First-principles data

* diamond cubic Si, Zn$_{Si}$-Ga$_{Si}$, charge 0, spin 1/2, about Cs symmetry, nucleus: Si with 4 Si at 2.35 to 2.36 Å, 2.35 Å from the atom with the most spin, mean of 2 alike: r²SCAN on HSE06 geometries (remark: probably depends on the cell's size) atomic spin population (Voronoi partitioning) 0.024 electrons